Calculated properties

DFT-r2SCAN gives LuSF (R-3m) (at T = 600 K) a lattice thermal conductivity κL in the a direction of 2.7 W m-1 K-1, a κL,b of 2.7 W m-1 K-1 and a c-axis phonon thermal conductivity kph of 2.8 W m-1 K-1.

r2SCAN+rVV10 gives In2BiTe4 (P4/nnc) (at T = 600 K) a lattice thermal conductivity κL in the a direction of 0.57 W m-1 K-1, a κL,b of 0.57 W m-1 K-1 and a c-axis phonon thermal conductivity kph of 1.0 W m-1 K-1.

r2SCAN+rVV10 gives BiSbTe (Pnma) (at T = 300 K) a lattice thermal conductivity κL in the a direction of 0.92 W m-1 K-1, a κL,b of 2.1 W m-1 K-1 and a c-axis phonon thermal conductivity kph of 0.61 W m-1 K-1.

r2SCAN+rVV10 gives AgGaSnS4 (I-4) (at 300 K) a lattice thermal conductivity κL in the a direction of 2.6 W m-1 K-1, a κL,b of 2.6 W m-1 K-1 and a c-axis phonon thermal conductivity kph of 2.6 W m-1 K-1.

DFT-r2SCAN predicts that Dy3WO6(BO3) (P63) (at 300 K) has a lattice thermal conductivity (kL) of 2.7 W m-1 K-1, a kL (no isotope scattering) of 2.7 W m-1 K-1, a phonon thermal conductivity for a grain size of 100 nm of 2.0 W m-1 K-1, a thermal diffusivity α (lattice only) of 1.0 mm²/s, a volumetric heat capacity at constant volume of 2.55 MJ/(m³ K) and a heat-capacity-weighted anharmonic phonon linewidth as a percentage of frequency of 2.6.

r2SCAN+U predicts that Cr2TeO6 (P4_2/mnm) (at T = 300 K) has a lattice thermal conductivity (kL) of 43 W m-1 K-1, a kL (no isotope scattering) of 44 W m-1 K-1, a phonon thermal conductivity for a grain size of 100 nm of 19 W m-1 K-1, a thermal diffusivity α (lattice only) of 15 mm²/s, a volumetric heat capacity at constant volume of 2.77 MJ/(m³ K) and a heat-capacity-weighted anharmonic phonon linewidth as a percentage of frequency of 0.53.

DFT-r2SCAN predicts that PtCoCuS4 (Imma) (at T = 300 K) has a lattice thermal conductivity (kL) of 21 W m-1 K-1, a kL (no isotope scattering) of 21 W m-1 K-1, a phonon thermal conductivity for a grain size of 100 nm of 8.2 W m-1 K-1, a thermal diffusivity α (lattice only) of 9.3 mm²/s, a volumetric heat capacity at constant volume of 2.21 MJ/(m³ K) and a heat-capacity-weighted anharmonic phonon linewidth as a percentage of frequency of 0.64.

r2SCAN+U predicts that RuFeSr4O8 (Cmmm) (at T = 600 K) has a lattice thermal conductivity (kL) of 2.1 W m-1 K-1, a kL (no isotope scattering) of 2.1 W m-1 K-1, a phonon thermal conductivity for a grain size of 100 nm of 1.9 W m-1 K-1, a thermal diffusivity α (lattice only) of 0.75 mm²/s, a volumetric heat capacity at constant volume of 2.86 MJ/(m³ K) and a heat-capacity-weighted anharmonic phonon linewidth as a percentage of frequency of 7.8.